Relaxed structures from a DFT study of the Zn vacancy at the threading mixed (a+c) dislocation in ZnO (P63mc)

They can include metastable forms and reference structures, such as a clean host or a free molecule. Learned potentials proposed many of the starting structures, and made any amorphous part.

The defect in the dipole's cell (O336Zn335), relaxed in r2SCAN:
671
Lattice="19.4025 -19.5811 2.2742 19.1206 19.5811 -3.3933 0 0 10.4225" pbc="T T T"
O 25.098 9.307 -2.047
O 17.098 12.11 -2.02
O 23.558 12.121 -1.962
O 15.587 15.005 -1.991
O 21.913 9.296 -1.927
O 20.348 12.104 -1.921
O 18.882 14.921 -1.839
O 22.126 14.926 -1.817
Zn 13.819 10.281 -1.675
O 17.631 17.737 -1.655
Zn 28.389 7.524 -1.6
O 20.852 17.719 -1.629
Zn 30.072 4.883 -1.542
Zn 26.743 10.255 -1.548
Zn 15.459 13.082 -1.485
Zn 17.029 10.213 -1.429
Zn 25.185 13.059 -1.376
Zn 18.715 7.418 -1.297
Zn 25.19 7.483 -1.34
Zn 20.292 10.228 -1.313
Zn 23.531 10.258 -1.346
Zn 18.713 13.021 -1.308
Zn 21.962 13.04 -1.271
Zn 26.979 4.741 -1.209
Zn 21.983 7.453 -1.239
Zn 17.241 15.836 -1.214
Zn 35.694 0.891 -1.053
Zn 32.442 1.352 -1.131
Zn 20.555 4.667 -1.079
Zn 23.8 4.681 -1.085
Zn 20.507 15.828 -1.14
Zn 28.891 2.11 -0.945
Zn 19.253 18.628 -0.931
Zn 19.363 1.911 -0.809
Zn 22.565 1.907 -0.802
Zn 25.756 1.919 -0.847
Zn 34.495 3.751 -0.703
O 32.677 4.556 -0.708
Zn 21.335 -0.886 -0.48
Zn 24.534 -0.89 -0.503
Zn 27.707 -0.846 -0.533
O 8.437 1.942 -0.525
O 11.645 1.89 -0.534
O 7.196 4.7 -0.307
O 31.698 -4.413 -0.167
Zn 26.579 -3.678 -0.178
Zn 13.005 0.565 -0.216
O 10.541 4.622 -0.134
O 9.018 7.467 -0.1
Zn 29.867 -3.58 -0.008
Zn 3.618 0.919 0.001
Zn 6.827 0.937 -0.001
Zn 10.016 0.885 -0.004
O 10.693 10.306 0.04
Zn 28.376 -6.456 0.137
Zn 17.031 -3.736 0.151
Zn 5.552 3.734 0.218
O 12.306 7.379 0.159
Zn 8.816 3.717 0.294
O 13.873 10.3 0.322
Zn 31.619 -6.337 0.442
O 13.959 4.404 0.352
O 30.081 4.657 0.396
Zn 7.345 6.536 0.413
O 28.371 7.469 0.368
O 26.703 10.266 0.423
Zn 12.121 3.576 0.512
O 15.483 7.358 0.485
O 15.504 13.122 0.506
O 12.342 -4.72 0.648
O 33.819 -1.703 0.597
Zn 10.589 6.466 0.591
O 25.181 7.467 0.63
O 17.066 10.232 0.561
O 23.514 10.271 0.629
O 25.138 13.1 0.598
Zn 15.58 -6.568 0.683
O 18.744 7.404 0.691
O 21.991 7.439 0.74
O 20.301 10.238 0.669
O 18.726 13.053 0.676
O 21.943 13.074 0.707
O 10.737 -7.476 0.834
Zn 33.324 -3.634 0.827
Zn 31.615 3.534 0.776
O 17.268 4.552 0.785
O 26.984 4.681 0.764
Zn 12.234 9.273 0.781
O 17.26 15.888 0.775
O 20.49 15.879 0.844
O 35.648 1.037 0.941
O 32.36 1.599 0.851
O 20.57 4.624 0.909
O 23.809 4.644 0.894
Zn 13.831 6.325 0.932
Zn 30.029 6.552 0.872
Zn 28.371 9.351 0.907
Zn 13.804 12.193 0.942
O 28.904 1.997 1.026
O 19.229 18.688 1.047
Zn 14.046 -3.921 1.052
O 30.637 -0.659 1.113
O 25.768 1.86 1.131
Zn 15.408 9.263 1.066
O 7.592 -7.475 1.225
Zn 12.424 -6.583 1.237
O 9.29 -4.682 1.229
O 16.167 1.724 1.189
O 19.379 1.837 1.177
O 22.584 1.853 1.18
Zn 26.826 6.581 1.213
Zn 25.151 9.342 1.198
Zn 17.066 12.109 1.197
Zn 15.55 14.969 1.214
Zn 35.483 -0.896 1.349
O 34.398 3.971 1.304
Zn 17.093 6.475 1.261
Zn 18.668 9.299 1.26
Zn 21.929 9.323 1.308
Zn 20.339 12.103 1.309
Zn 23.573 12.125 1.277
O 27.731 -0.927 1.444
Zn 15.594 3.633 1.361
Zn 20.374 6.528 1.402
Zn 23.622 6.539 1.391
Zn 18.864 14.891 1.382
Zn 22.114 14.906 1.415
Zn 10.813 -9.322 1.452
O 6.193 -4.64 1.484
O 11.325 -1.942 1.523
O 21.354 -0.956 1.505
O 24.564 -0.954 1.48
Zn 32.503 -0.661 1.52
Zn 28.63 3.9 1.497
O 14.923 -1.369 1.559
O 18.128 -1.015 1.564
Zn 18.925 3.736 1.57
Zn 22.204 3.748 1.618
Zn 25.439 3.758 1.565
Zn 17.627 17.676 1.573
Zn 20.834 17.682 1.6
Zn 9.246 -6.564 1.735
O 4.948 -1.834 1.743
O 8.155 -1.819 1.66
O 12.963 0.592 1.739
Zn 34.122 2.049 1.7
Zn 10.942 -3.831 1.773
O 23.359 -3.751 1.779
O 26.627 -3.751 1.815
Zn 27.397 0.986 1.82
Zn 30.522 1.236 1.781
O 23.317 -14.891 1.923
O 20.137 -3.756 1.86
Zn 17.823 0.912 1.933
Zn 24.195 0.949 1.893
Zn 20.995 0.95 1.912
O 20.083 -14.899 1.975
O 21.899 -6.547 2.019
O 25.145 -6.542 1.992
O 29.957 -3.685 1.998
O 3.634 0.963 1.984
O 6.854 0.987 1.979
O 10.035 0.958 1.969
O 16.911 -14.83 2.13
O 21.869 -12.123 2.074
O 25.125 -12.107 2.057
O 23.556 -9.332 2.076
O 26.823 -9.314 2.124
O 28.418 -6.496 2.125
O 16.964 -3.876 2.111
Zn 7.813 -3.708 2.101
Zn 29.379 -1.779 2.141
Zn 14.847 0.64 2.109
O 18.651 -12.099 2.224
O 20.323 -9.346 2.18
O 18.684 -6.592 2.218
Zn 4.62 -3.721 2.232
Zn 22.972 -1.853 2.215
Zn 26.174 -1.849 2.213
O 5.577 3.78 2.204
Zn 19.799 -18.687 2.293
Zn 19.772 -1.854 2.276
Zn 13.047 -1.451 2.345
Zn 9.816 -0.968 2.348
O 8.86 3.782 2.285
O 31.68 -6.34 2.446
Zn 16.586 -1.965 2.377
Zn 6.57 -0.917 2.423
O 7.371 6.573 2.397
Zn 21.715 -15.878 2.499
O 17.09 -9.342 2.465
Zn 21.769 -4.648 2.519
Zn 24.989 -4.636 2.487
Zn 3.344 -0.936 2.458
O 12.205 3.678 2.517
Zn 18.509 -15.899 2.578
Zn 23.505 -13.065 2.644
O 15.405 -12.126 2.58
O 15.48 -6.545 2.647
Zn 28.279 -4.572 2.602
Zn 33.091 4.779 2.643
O 10.633 6.501 2.58
Zn 20.283 -13.086 2.717
Zn 21.963 -10.276 2.741
Zn 25.186 -10.246 2.71
Zn 23.531 -7.45 2.658
Zn 26.772 -7.421 2.699
Zn 18.63 -4.693 2.702
Zn 11.721 1.744 2.685
Zn 2.022 1.853 2.692
Zn 5.247 1.882 2.682
Zn 8.47 1.875 2.705
O 31.607 3.523 2.709
Zn 28.433 -10.237 2.818
Zn 20.343 -7.478 2.775
O 33.392 -3.544 2.835
O 29.97 6.377 2.839
O 12.278 9.275 2.778
Zn 17.108 -13.053 2.942
Zn 18.763 -10.27 2.927
O 13.899 -9.31 2.907
Zn 30.031 -7.369 2.896
O 13.844 -3.662 2.906
Zn 7.209 4.669 2.917
O 13.889 6.324 2.937
O 28.303 9.257 2.874
O 13.859 12.184 2.944
Zn 31.595 -4.419 3.015
Zn 17.154 -7.48 3.074
Zn 10.521 4.577 3.076
Zn 8.993 7.46 3.117
O 15.452 9.243 3.063
O 12.266 -12.082 3.154
O 12.329 -6.505 3.205
Zn 15.502 -4.659 3.199
O 26.77 6.511 3.179
O 18.691 9.277 3.245
O 25.113 9.299 3.166
O 17.101 12.105 3.189
O 23.564 12.116 3.25
O 15.591 14.993 3.217
Zn 15.565 -10.281 3.267
O 35.467 -0.844 3.319
O 17.133 6.436 3.252
O 21.922 9.295 3.285
Zn 10.651 10.311 3.254
O 20.353 12.1 3.29
Zn 13.916 -13.069 3.4
O 10.732 -9.287 3.418
O 32.475 -0.483 3.439
O 15.661 3.559 3.369
O 20.378 6.484 3.384
O 23.596 6.484 3.366
Zn 12.241 7.367 3.366
O 18.887 14.913 3.371
O 22.129 14.924 3.394
O 25.41 3.687 3.546
O 28.62 3.828 3.453
Zn 13.847 4.402 3.532
Zn 13.821 10.278 3.536
Zn 14.001 -7.473 3.561
O 18.942 3.675 3.562
O 22.19 3.685 3.603
Zn 28.474 7.422 3.565
O 17.644 17.719 3.558
O 20.855 17.717 3.583
O 9.165 -6.503 3.703
O 10.801 -3.697 3.737
O 30.45 1.178 3.721
O 34.153 2.14 3.673
Zn 15.425 7.349 3.695
Zn 26.777 10.219 3.659
Zn 15.462 13.074 3.724
Zn 12.408 -10.238 3.785
Zn 33.812 -1.805 3.817
O 27.33 0.894 3.802
Zn 30.451 4.612 3.831
Zn 17.032 10.209 3.782
Zn 25.199 13.044 3.833
Zn 12.505 -4.671 3.893
O 17.789 0.846 3.91
O 20.961 0.881 3.892
O 24.147 0.875 3.873
Zn 18.721 7.417 3.914
Zn 25.222 7.476 3.877
Zn 20.299 10.224 3.898
Zn 23.545 10.252 3.865
Zn 18.717 13.015 3.903
Zn 21.968 13.037 3.939
Zn 17.234 4.607 3.993
Zn 27.006 4.755 4.014
Zn 21.995 7.452 3.972
Zn 17.242 15.823 3.994
Zn 10.843 -7.452 4.076
O 7.729 -3.634 4.073
O 29.319 -1.918 4.126
O 14.771 0.591 4.069
Zn 35.644 0.942 4.147
Zn 32.33 1.617 4.121
Zn 20.56 4.669 4.134
Zn 23.815 4.682 4.13
Zn 20.508 15.826 4.07
O 4.572 -3.666 4.21
O 22.933 -1.915 4.195
O 26.144 -1.92 4.192
O 19.795 -18.628 4.279
O 19.729 -1.918 4.254
O 12.964 -1.316 4.308
O 9.73 -0.878 4.334
Zn 28.84 2.072 4.266
Zn 19.254 18.629 4.279
O 16.593 -2.083 4.353
O 3.301 -0.878 4.438
O 6.505 -0.847 4.404
Zn 30.76 -0.655 4.391
Zn 16.153 1.861 4.398
Zn 19.363 1.913 4.403
Zn 22.562 1.91 4.411
Zn 25.746 1.917 4.371
O 21.725 -15.833 4.481
Zn 7.647 -7.471 4.473
Zn 9.328 -4.714 4.475
O 21.716 -4.685 4.494
O 24.963 -4.673 4.471
O 18.5 -15.829 4.557
O 23.514 -13.03 4.623
O 23.512 -7.456 4.635
O 28.285 -4.621 4.599
O 32.976 5.032 4.578
O 20.279 -13.044 4.693
O 21.947 -10.254 4.715
O 25.194 -10.228 4.691
O 20.292 -7.479 4.744
O 26.786 -7.428 4.686
Zn 6.195 -4.662 4.725
O 18.543 -4.736 4.669
Zn 21.34 -0.882 4.731
Zn 24.543 -0.888 4.707
Zn 27.731 -0.85 4.683
O 1.988 1.903 4.672
O 5.212 1.934 4.662
O 8.438 1.94 4.686
O 11.646 1.888 4.677
Zn 34.525 3.819 4.652
O 28.465 -10.221 4.808
Zn 11.248 -2.067 4.763
Zn 14.896 -1.287 4.794
Zn 18.117 -0.9 4.785
O 17.084 -12.979 4.904
O 18.723 -10.24 4.894
O 30.085 -7.372 4.898
Zn 8.121 -1.872 4.89
O 7.198 4.698 4.905
Zn 18.204 -17.725 5.023
O 17.08 -7.481 5.04
O 31.697 -4.42 5.044
Zn 23.341 -3.685 5.006
Zn 26.583 -3.679 5.033
Zn 4.924 -1.871 4.973
Zn 13.006 0.563 4.997
Zn 20.147 -3.668 5.09
O 10.542 4.62 5.077
O 9.019 7.466 5.111
Zn 20.133 -14.937 5.214
Zn 23.349 -14.923 5.155
O 15.511 -10.216 5.229
Zn 25.131 -6.494 5.222
O 15.354 -4.758 5.153
Zn 29.869 -3.582 5.212
Zn 3.615 0.919 5.211
Zn 6.827 0.935 5.21
Zn 10.017 0.882 5.207
Zn 21.909 -12.129 5.31
Zn 25.132 -12.111 5.286
Zn 23.568 -9.308 5.31
Zn 26.806 -9.295 5.349
Zn 21.915 -6.492 5.254
Zn 28.378 -6.457 5.347
O 10.694 10.303 5.252
Zn 16.977 -14.885 5.352
O 13.891 -12.985 5.36
Zn 20.374 -9.318 5.423
Zn 17.035 -3.733 5.357
Zn 5.554 3.731 5.43
O 12.307 7.377 5.371
Zn 18.742 -12.111 5.478
O 13.898 -7.5 5.526
Zn 18.742 -6.522 5.457
Zn 8.817 3.715 5.505
O 28.378 7.473 5.532
O 13.874 10.295 5.534
O 13.96 4.403 5.563
Zn 7.347 6.533 5.625
O 26.703 10.267 5.628
Zn 17.189 -9.323 5.696
Zn 31.62 -6.342 5.654
Zn 12.122 3.574 5.723
O 15.486 7.356 5.696
O 15.508 13.108 5.716
Zn 15.583 -12.082 5.783
O 12.326 -10.26 5.753
O 33.827 -1.735 5.81
O 30.463 4.666 5.832
Zn 10.59 6.464 5.803
O 25.209 7.459 5.848
O 17.069 10.226 5.772
O 23.519 10.267 5.84
O 25.136 13.1 5.807
Zn 15.585 -6.572 5.892
O 12.334 -4.731 5.856
O 18.75 7.401 5.903
O 20.305 10.233 5.88
O 18.729 13.046 5.888
O 21.945 13.071 5.918
O 10.742 -7.503 6.042
Zn 33.324 -3.646 6.035
O 17.274 4.553 5.997
O 27.056 4.692 5.979
Zn 30.066 6.591 5.978
O 22.003 7.435 5.951
Zn 12.234 9.271 5.993
O 17.264 15.873 5.986
O 35.678 1.001 6.134
O 32.427 1.386 6.141
O 20.584 4.624 6.121
O 23.843 4.639 6.108
Zn 13.832 6.325 6.144
Zn 28.375 9.344 6.096
O 20.491 15.876 6.054
Zn 14.014 -9.344 6.153
O 28.903 1.981 6.223
Zn 13.804 12.188 6.154
Zn 14.04 -3.942 6.253
O 30.637 -0.719 6.345
O 25.782 1.863 6.347
Zn 15.409 9.261 6.278
O 19.226 18.682 6.259
Zn 12.445 -12.089 6.405
O 7.604 -7.502 6.439
Zn 12.419 -6.593 6.446
O 9.292 -4.694 6.439
O 16.168 1.728 6.399
O 19.383 1.84 6.388
O 22.589 1.856 6.392
Zn 26.87 6.588 6.44
Zn 25.159 9.338 6.405
Zn 17.07 12.101 6.409
Zn 15.558 14.95 6.426
Zn 35.489 -0.918 6.548
Zn 17.097 6.476 6.472
Zn 18.672 9.296 6.471
Zn 21.934 9.319 6.518
Zn 20.342 12.098 6.52
Zn 23.576 12.122 6.486
Zn 15.597 3.635 6.571
Zn 28.77 3.907 6.555
O 34.363 3.86 6.594
Zn 32.459 4.655 6.613
Zn 20.383 6.527 6.612
Zn 23.639 6.536 6.595
Zn 18.87 14.883 6.594
Zn 22.116 14.903 6.625
Zn 10.836 -9.349 6.665
O 6.198 -4.651 6.697
O 11.328 -1.947 6.733
O 21.358 -0.949 6.715
O 24.563 -0.948 6.689
O 27.726 -0.92 6.66
Zn 32.534 -0.603 6.698
O 14.932 -1.352 6.772
O 18.135 -1.005 6.774
Zn 18.934 3.74 6.78
Zn 22.228 3.754 6.827
Zn 25.498 3.769 6.772
Zn 17.63 17.658 6.78
Zn 20.835 17.679 6.809
Zn 9.254 -6.579 6.944
O 8.158 -1.825 6.871
Zn 30.567 1.257 6.855
Zn 34.124 1.972 6.902
O 18.171 -17.667 6.999
Zn 10.94 -3.835 6.985
O 26.626 -3.751 7.026
O 23.363 -3.746 6.99
O 4.951 -1.838 6.955
O 12.961 0.591 6.952
O 23.32 -14.893 7.136
O 20.148 -3.742 7.069
Zn 17.825 0.919 7.144
Zn 20.999 0.957 7.124
Zn 24.205 0.958 7.103
Zn 27.416 0.999 7.054
O 20.093 -14.897 7.189
O 21.908 -6.541 7.23
O 25.147 -6.541 7.204
O 29.951 -3.705 7.219
O 3.635 0.963 7.195
O 6.854 0.985 7.19
O 10.035 0.956 7.18
O 16.942 -14.807 7.321
O 21.879 -12.122 7.285
O 25.128 -12.109 7.269
O 23.561 -9.331 7.288
O 26.825 -9.317 7.334
O 28.417 -6.504 7.335
O 16.975 -3.859 7.319
Zn 7.817 -3.715 7.311
Zn 14.846 0.647 7.321
O 18.683 -12.084 7.443
O 20.339 -9.335 7.392
O 18.708 -6.562 7.424
Zn 4.625 -3.727 7.443
Zn 22.973 -1.848 7.426
Zn 26.17 -1.847 7.417
Zn 29.372 -1.795 7.352
O 5.573 3.78 7.416
Zn 19.787 -18.68 7.506
Zn 19.777 -1.844 7.487
O 8.858 3.782 7.497
Zn 16.593 -1.951 7.585
Zn 13.055 -1.46 7.554
Zn 9.82 -0.971 7.557
Zn 6.574 -0.92 7.634
O 7.368 6.574 7.609
Zn 21.719 -15.882 7.713
O 15.547 -11.938 7.74
O 17.139 -9.273 7.663
O 31.681 -6.348 7.658
Zn 21.773 -4.643 7.73
Zn 24.989 -4.635 7.699
Zn 3.347 -0.937 7.669
O 12.204 3.678 7.728
Zn 18.513 -15.89 7.8
Zn 28.271 -4.583 7.814
O 10.632 6.502 7.792
Zn 20.298 -13.086 7.936
Zn 23.51 -13.067 7.857
Zn 25.188 -10.248 7.922
Zn 23.534 -7.45 7.87
Zn 26.77 -7.425 7.911
O 15.495 -6.511 7.858
Zn 18.64 -4.67 7.915
Zn 11.72 1.743 7.896
Zn 2.024 1.853 7.903
Zn 5.249 1.881 7.893
Zn 8.471 1.874 7.917
Zn 21.97 -10.275 7.954
Zn 28.433 -10.239 8.03
Zn 20.351 -7.469 7.988
O 33.399 -3.578 8.045
O 29.842 6.565 7.955
O 12.277 9.277 7.99
Zn 17.123 -13.035 8.147
Zn 18.774 -10.254 8.135
O 13.922 -9.258 8.12
Zn 30.03 -7.372 8.108
O 13.842 -3.645 8.102
Zn 7.206 4.669 8.128
O 13.887 6.324 8.148
O 28.265 9.319 8.068
Zn 31.593 -4.425 8.225
O 13.858 12.188 8.156
Zn 17.178 -7.425 8.292
Zn 10.52 4.577 8.287
Zn 8.991 7.461 8.329
O 15.45 9.245 8.275
O 12.282 -11.935 8.358
O 12.324 -6.48 8.414
Zn 15.509 -4.624 8.408
O 26.749 6.518 8.409
Zn 15.624 -10.153 8.522
O 35.457 -0.877 8.527
O 28.52 3.775 8.517
O 31.867 4.139 8.519
O 17.129 6.437 8.463
O 18.686 9.279 8.457
Zn 10.649 10.313 8.465
Zn 14.04 -12.737 8.623
O 10.716 -9.242 8.628
O 15.659 3.558 8.58
O 20.37 6.483 8.594
O 23.577 6.481 8.571
Zn 12.24 7.368 8.578
O 32.428 -0.58 8.666
Zn 13.845 4.402 8.742
Zn 14.009 -7.42 8.77
O 30.523 1.287 8.834
O 18.938 3.672 8.772
O 22.179 3.68 8.811
O 25.384 3.679 8.75
O 9.152 -6.486 8.91
O 34.18 2.031 8.879
Zn 15.422 7.35 8.906
Zn 12.412 -10.128 9.03
O 10.798 -3.689 8.95
Zn 33.809 -1.855 9.015
O 27.366 0.915 9.037
Zn 12.511 -4.648 9.108
O 17.788 0.844 9.122
O 20.961 0.877 9.105
O 24.154 0.874 9.084
Zn 17.232 4.607 9.204
Zn 10.835 -7.415 9.293
O 7.723 -3.628 9.283
O 29.299 -1.909 9.344
O 14.77 0.592 9.282
O 4.572 -3.666 9.421
O 22.927 -1.918 9.406
O 26.132 -1.921 9.398
O 19.8 -18.626 9.492
O 19.724 -1.924 9.467
O 12.963 -1.315 9.519
O 9.726 -0.874 9.544
O 16.59 -2.087 9.564
O 3.3 -0.877 9.649
O 6.502 -0.844 9.615
Zn 30.673 -0.588 9.564
Zn 16.154 1.862 9.61
O 21.712 -15.83 9.696
Zn 7.646 -7.474 9.679
Zn 9.323 -4.703 9.688
O 21.711 -4.689 9.706
O 24.96 -4.674 9.683
O 18.46 -15.82 9.782
O 23.507 -13.029 9.836
O 23.508 -7.458 9.848
O 28.281 -4.62 9.812
O 20.262 -13.046 9.912
O 21.94 -10.257 9.929
O 25.191 -10.228 9.903
O 26.784 -7.428 9.898
Zn 6.194 -4.664 9.934
O 18.535 -4.747 9.884
O 1.991 1.903 9.883
O 5.212 1.936 9.874
O 28.464 -10.22 10.02
O 20.283 -7.486 9.958
Zn 11.246 -2.059 9.975
Zn 14.895 -1.285 10.003
Zn 18.113 -0.903 9.998
O 17.04 -13.001 10.116
O 18.708 -10.252 10.106
O 30.085 -7.37 10.11
Zn 8.118 -1.868 10.101
Zn 18.2 -17.725 10.227
Zn 23.336 -3.688 10.216
Zn 4.923 -1.871 10.183
O 17.066 -7.503 10.26
Zn 20.14 -3.676 10.304
Zn 20.107 -14.942 10.421
Zn 23.341 -14.924 10.366
Zn 25.127 -6.496 10.433
O 15.344 -4.754 10.362
Zn 21.897 -12.133 10.523
Zn 25.127 -12.112 10.498
O 15.496 -10.276 10.483
Zn 23.563 -9.311 10.521
Zn 21.908 -6.498 10.465
Zn 16.893 -14.899 10.579
O 13.808 -13.013 10.578
Zn 20.361 -9.328 10.632
Zn 26.804 -9.296 10.56
Zn 18.702 -12.128 10.676
O 13.894 -7.5 10.734
Zn 18.731 -6.536 10.674
Zn 17.173 -9.348 10.921
Zn 15.505 -12.176 11.027
O 12.307 -10.233 10.991
Zn 14.011 -9.341 11.365
Zn 12.428 -12.084 11.598
O 18.18 -17.68 12.21
